Calculated properties

When GeSi3O8 in C2/m (+2% biaxial strain in the (100) plane) is calculated with DFT-PBE, the hole conductivity effective mass (directional harmonic mean) is 1.337 m_0.